Simulation summary

With r2SCAN+rVV10, we obtain for the reaction BCl3 → BCl2* + Cl* (dissociative adsorption) on bare monoclinic-phase HfO₂(1̄11) (A_cell = 1.31 nm²) a highest occupied level of the slab (before the step, relative to vacuum) of -6.86 eV, a lowest unoccupied level of the slab (before the step, relative to vacuum) of -2.34 eV and a change in the cell's outward dipole (at the transition state, from the surface before the step) of -0.43 e Å.